First-principles data

* LaCr<sub>2</sub>Si<sub>2</sub>C (P4/mmm), [001] axis strained uniaxially by -1%: PBEsol+DMFT computed band gap 0.00 eV
* Rb<sub>2</sub>AuF (R-3m): DFT-HSE06 computed band gap 2.35 eV